Calculated properties

crystal & space group & system & functional & result & experimental value \\
\hline
AlGa$_4$NP$_4$ & P1, No. 1 & -2.4% biaxial strain in the (001) plane & AK13 & theoretical E$_g$ (direct) 2.646 eV & - \\
alpha′-Ga$_2$S$_3$ & Cc, No. 9 & +2.25% shear strain between [001] and [010] & PBEsol & theoretical E$_g$ (direct) 1.635 eV & unstrained Ga2S3 (Cc): band gap 2.8 eV \\
Sc$_6$S$_2$OSe$_6$ & Imm2, No. 44 & -1.2% biaxial strain in the (001) plane & HSE06 & theoretical E$_g$ (direct) 3.369 eV; ΔE vs. the undeformed cell 0.819 meV atom⁻¹; average in-plane stress (tensile positive) -0.319 GPa & - \\
AgC2N3 & Pnma & - & M06-HF & theoretical E$_g$ (direct) 10.79 eV & - \\